Formula  Symmetry  Case  Method  Remark  Result
amorphous mixed oxide of indium, gallium and zinc in the atomic proportions 3:2:1  -  O atom (bonded to 2 Ga and 1 Zn; 2.79 Å from the defect) at interstitial H (charge +1; as a hydroxyl; nearest metals Ga at 2.4 Å, In at 2.6 Å, Zn at 2.6 Å, Ga at 2.8 Å and In at 3.1 Å)  HSE06 on r2SCAN geometries  such values missed their lab check; a learned potential made the glass  quadrupole coupling C_Q of ¹⁷O 4.37 MHz
single F atom adsorbed on the Se side of free-standing 2H Janus MoSSe monolayer  -  -  HSE06  not checked against measurements  binding energy of the free neutral atom to the sheet (positive if bound) 1.20 eV
Ba-site vacancy defect within a 180° ferroelectric domain wall lying in the (100) plane of tetragonal BaTiO3  -  with a and b clamped to SrTiO3, charge -2, defect at (0, 0, 0) of the non-polar parent's cell, one defect per 65 Å² of wall, wall moving held flat  r2SCAN+rVV10  not checked against measurements; uncorrected for its images' field, which can attract the wall  barrier for the wall to step through the defect (easier direction) 0.369 eV; barrier for the wall to step through the defect (harder direction) 0.384 eV; highest overall climb for the wall to pass the defect (easier direction) 0.383 eV; highest overall climb for the wall to pass the defect (harder direction) 0.384 eV
α-quartz SiO2(0001) with 9.7 geminal silanols per nm², after replacing 0.7 OH per nm² by F  -  reaction OH(surface) + HF(g) → F(surface) + H2O(g), 1.44 nm² cell  r2SCAN+rVV10  not checked against measurements  mean reaction energy (from zero up to this coverage) -0.11 eV
a shorted capacitor of tetragonal (P4mm) PbTiO3 (001) between Pt(001) electrodes  -  25 cation planes thick, ending in TiO2, fcc Pt strained to fit the film, abrupt single-domain model, at the interface that the polarization points toward  r2SCAN+rVV10  not checked against measurements  distance from the film's outermost cations to the electrode's first plane 2.06 Å; buckling of the electrode's first plane 0.00 Å; Bader charge of the nearer half of the electrode -2.07 e/nm²; mean Bader charge of the film's outermost O -1.19 e; greatest height of the film's O beyond its outermost cations -0.41 Å
monoclinic HfO2  -  Ir_i, net spin 2 μB at charge +5 and 1 μB at charge +4  HISS  an unsure charge correction; the host also self-traps holes; such values missed their lab check  vertical photoionization energy (hole release from charge +5) 1.33 eV
4-atom Co cluster on CH3-terminated Si(111), with one CH3 per top-layer Si atom  -  lowest form found, unreacted with the surface  HSE06+D3(BJ)//r2SCAN+rVV10  the same calculation in r2SCAN+rVV10 missed its lab check; an atom lies within the surface; may include a change of the surface itself; includes the cost of raising sunken adatoms to the surface; rests on an intact structure that is metastable against reacting with the surface; the program warned about an electronic state  binding energy per atom against isolated adatoms (positive if bound) -0.14 eV
HBr adsorbed on amorphous InGaZnO4 with 6.9 OH per nm²  -  coverage 0.86 per nm², intact  r2SCAN+rVV10  not checked against measurements; one small patch, and a learned potential made the glass; the surface is metastable, as it has a lower form; at best metastable, as a reacted form is lower in r2SCAN+rVV10  adsorption energy (negative if bound) -0.47 eV
dissociation of adsorbed C2H2 into adsorbed CHC and H on the Hf/N-terminated HfN(100) surface  -  -  harmonic transition-state theory on RPBE//rev-vdW-DF2  the program warned about an electronic state  log10 of the forward rate constant in s⁻¹ (200 °C) 2.6; log10 of the forward rate constant in s⁻¹ (300 °C) 4.5; log10 of the forward rate constant in s⁻¹ (400 °C) 5.8; log10 of the backward rate constant in s⁻¹ (300 °C, per site at unit coverages) 4.0
Sn-doped tetragonal Hf0.5Zr0.5O2 (P42/nmc) with 6.25% of the cation sites substituted  -  clamped to the polar phase's (001) plane at -2% biaxial strain, in its own lowest orientation, one quasi-random Hf15Zr15Sn2O64 cell  LDA  not checked against measurements  shortest edge of the pseudocubic cell 4.896 Å; middle edge of the pseudocubic cell 5.097 Å; longest edge of the pseudocubic cell 5.143 Å
S at the Σ7 [-111] symmetric tilt boundary with a (321) boundary plane in bcc Mo  -  most stable interstitial site, one solute atom per 0.93 nm²  r2SCAN  this method missed its lab check  segregation energy from a substitutional site in bulk Mo (negative if bound) -2.47 eV
P42/nmc tetragonal ZrO2, Al on 6.25% of cation sites, compensating O vacancies on 1.56% of O sites  -  clamped to the polar phase's (111) plane at -1% biaxial strain, in its own lowest orientation, one quasi-random Zr30Al2O63 cell  r2SCAN  not checked against measurements  shortest edge of the pseudocubic cell 5.071 Å; middle edge of the pseudocubic cell 5.079 Å; longest edge of the pseudocubic cell 5.238 Å
a-Al2O3 with an OH site density of 7.2 sites/nm²  -  reaction C6H5S* + H2 → PhSH + H* at a full inhibitor layer of benzenethiol (bound by PhSH + OH* → C6H5S* + H2O; 2.7 per nm²), 1.11 nm² cell, gas at 10 Pa  transition-state theory on r2SCAN+rVV10  this method missed its lab check on layers' densities and losses; a higher saddle may lie on the way; one patch of a glass that a learned potential made; the reference surface relaxed to a lower form; the slab has a lower form  log10 of the reverse rate constant in s⁻¹ (250 °C) 8.9; log10 of the reaction probability per collision (250 °C) -15.2
gas-phase ion-pair formation e⁻ + GeH2(OMe)2 → GeH2(OMe)⁻ + OCH3⁺ (rearranged) + e⁻  -  -  r2SCAN-D4//ωB97X-D3(BJ)  not checked against measurements  thermochemical threshold energy at 0 K 9.28 eV
rutile TiO2  P42/mnm  Ag on Ti's site, net spin 0 μB at charge +1 and 1 μB at charge 0  r2SCAN  the same atoms are lower as another defect; depends on the cell's size; such values missed their lab check  relaxation energy (charge +1, from the geometry of charge 0) 0.60 eV; Huang Rhys factor (charge +1, from the geometry of charge 0) 9.4; effective phonon energy (charge +1, along the +1/0 configuration coordinate) 52 meV; relaxation energy (charge 0, from the geometry of charge +1) 0.72 eV; Huang Rhys factor (charge 0, from the geometry of charge +1) 11; effective phonon energy (charge 0, along the +1/0 configuration coordinate) 55 meV
adsorbed atomic Au on the Al-terminated surface of (001)-oriented P21/m AuAl  -  ideal cut, lowest-energy termination, cell with β = 92°  r2SCAN  this method missed its lab check on pure metals' adatoms; its lowest form is Al vacancy plus Al adatom plus Au adatom; a lower path may exist; this ideal face wouldn't be stable in equilibrium  migration barrier (along [010]) 0.53 eV; activation energy of diffusion, formation plus migration (along [010], stoichiometric crystal at 300 °C) 0.87 eV; migration barrier counted from the lowest metastable state on its path (along [010]) 0.50 eV; migration barrier (across [010]) 0.95 eV; activation energy of diffusion, formation plus migration (across [010], stoichiometric crystal at 300 °C) 1.28 eV; migration barrier counted from the lowest metastable state on its path (across [010]) 0.92 eV
B-Ta2O5  -  K_Ta  HSE06  this charge state isn't settled  distance from the K atom to its nearest neighbour, O (charge +4) 2.50 Å; displacement of the K atom from the lattice site (charge +4) 1.00 Å; distance from the K atom to its nearest neighbour, O (charge +1) 2.47 Å; displacement of the K atom from the lattice site (charge +1) 1.25 Å; distance from the K atom to its nearest neighbour, O (charge -1) 2.43 Å; displacement of the K atom from the lattice site (charge -1) 0.94 Å
3R-MoS2  R3m  Sn_S, on the 3a site with 3 Mo neighbours at a mean 2.40 Å  r2SCAN+rVV10 with HSE06 band edges  -  highest stable charge 1 e; lowest stable charge -2 e
cubic CoSi  P2_13  free-standing (100) slab, 1.75 nm thick,, 32 atomic layers, both faces Co/Si-terminated and cut 1.32 Å above the next Co/Si layer, 300 K, current along the less conductive in-plane <100> axis, by projection on atomic spheres  r2SCAN  magnetic here, unlike the bulk, perhaps spuriously; functionals differ widely on its moments  share of the ballistic conductance (layer 7 from the top, Co) 3.1 %; share of the ballistic conductance (layer 8 from the top, Si) 0.2 %; share of the ballistic conductance (layer 9 from the top, Si) 0.2 %; share of the ballistic conductance (layer 10 from the top, Co) 3.7 %; share of the ballistic conductance (layer 11 from the top, Co) 3.3 %; share of the ballistic conductance (layer 12 from the top, Si) 0.2 %
tetragonal HfSiO4  I4_1/amd  Cl_i  DD-RSH-CAM  a lower state may be missing; this method missed its lab check  transition level above valence band (+1/0) 3.58 eV; transition level below conduction band (+1/0) 5.29 eV; transition level above valence band (0/-1) 3.85 eV; transition level below conduction band (0/-1) 5.01 eV
amorphous mixed oxide of indium, gallium and zinc in the atomic proportions 2:1:2  -  In atom (bonded to 5 O; 2.51 Å from the defect) at an O vacancy holding two H (charge +2; as one H on metal and a hydroxyl; the missing O was bonded to 2 In and 2 Zn; nearest metals In at 2.2 Å, In at 2.6 Å, Zn at 2.7 Å, Zn at 3.0 Å and In at 3.8 Å)  r2SCAN  not checked against measurements; a learned potential made the glass; the structure isn't a minimum in HSE06; without the cell's charged background, about 0.2 eV higher per unit of positive charge; with the core hole its sign may differ  initial-state In 1s binding-energy shift (relative to its element's mean in the defect-free film) -0.12 eV; initial-state In 1s binding-energy shift (relative to the same atom without the defect) 0.06 eV
reaction of [Ga(HO2)2(H2O)4]⁺ with HO2⁻ in water yielding dissolved [Ga(HO2)3(H2O)2] plus 2 H2O  -  ligand, in any protonation state: peroxide  r2SCAN-D4/SMD//B3LYP-D4 with no outer waters  the same calculation in ωB97M-V/SMD missed its lab check; the method's mean absolute error on like measurements is 8.8 log units  log10 of the binding constant at 25 °C 16.4
wurtzite GaN with B on 8.33% of the cation sites  -  (0001) film at -1% biaxial strain, one quasi-random Ga44B4N48 cell  PBEsol  not checked against measurements  longitudinal sound speed along c at open circuit 8.25 km/s
Ga2O3 in the amorphous phase  -  Ga atom (bonded to 5 O; 3.35 Å from the defect) at an O vacancy holding one H (charge -1; as H on metal; the missing O was bonded to 3 Ga; nearest metals Ga at 1.7 Å, Ga at 1.9 Å, Ga at 2.2 Å, Ga at 2.7 Å and Ga at 3.2 Å)  HSE06 on r2SCAN geometries  such values missed their lab check; a learned potential made the glass; metals trap two of the electrons, and in HSE06 such forms are almost never as stable as charge +1  quadrupole coupling C_Q of ⁷¹Ga 26.0 MHz
gaseous MoSCl2⁻  -  quartet, anion of: dichlorosulfidomolybdenum  ωB97X-D3(BJ)  -  harmonic wavenumber (mode 1 of 6 in ascending order) 79 cm-1; harmonic wavenumber (mode 2 of 6 in ascending order) 96 cm-1; harmonic wavenumber (mode 3 of 6 in ascending order) 122 cm-1; harmonic wavenumber (mode 4 of 6 in ascending order) 327 cm-1; harmonic wavenumber (mode 5 of 6 in ascending order) 382 cm-1; harmonic wavenumber (mode 6 of 6 in ascending order) 533 cm-1
pseudomorphic Nb on Rh(100)  -  -  PBEsol  the same calculation in r2SCAN+rVV10 missed its lab check on wetting; the program warned about an electronic state  binding energy per atom of the first monolayer against free atoms (positive if bound) 7.95 eV
CH3NC(CH3)NC* → CH2NC(CH3)NC* + H* on Ir(111)  -  -  rev-vdW-DF2  not checked against measurements  reaction energy (each species adsorbed separately) -0.40 eV
abstraction reaction NbBr5 + CH3 → NbBr4 + CH3Br in the gas phase  -  -  PBE0-D3(BJ)//ωB97X-D3(BJ)  the same calculation in ωB97M-V missed its lab check on transition metals' reaction enthalpies  reaction enthalpy at 298 K -83.5 kJ/mol
an isolated pair of neutral N and Hf atoms  -  lowest electronic state found, relative to the separate atoms  scalar-relativistic Hartree-Fock  not checked against measurements  interaction energy (0.2 Å apart) 8003.5 eV; interaction energy (0.25 Å apart) 4869.4 eV; interaction energy (0.3 Å apart) 3167.9 eV; interaction energy (0.35 Å apart) 2129.9 eV; interaction energy (0.4 Å apart) 1467.5 eV; interaction energy (0.45 Å apart) 1038.1 eV
ZrSiO4  I41/amd  interstitial H, charge +1, atom: Si with 4 O at 1.60 to 1.71 Å, 2.2 Å from the defect  r2SCAN ΔSCF  such values missed their lab check; the frozen core may make Si's shifts 10 to 20% too large  core-level Si 2p binding-energy shift (relative to the perfect crystal) 0.86 eV; initial-state part of the Si 2p shift (relative to the perfect crystal) 0.80 eV; final-state (screening) part of the Si 2p shift (relative to the perfect crystal) 0.06 eV
hydroxylated monoclinic ZrO2 (-111) facet with 4.5 μ-OH groups per nm²  -  Si atom (bonded to N and 3 C; one of 2 alike) of intact adsorbed SiMe3(NHSiMe3), coverage 0.75 per nm²  HSE06 ΔSCF on r2SCAN+rVV10 geometries  not checked against measurements; a bond of the surface opens  core-level Si 2p3/2 binding-energy shift (relative to Si bonded to N and 3 C in gaseous SiMe3(NHSiMe3)) -0.27 eV
gaseous SiH3(OPh)⁻  -  doublet, anion of: (phenoxy)silane  ωB97X-D3(BJ)  the ion is at best metastable  zero-point energy 3.181 eV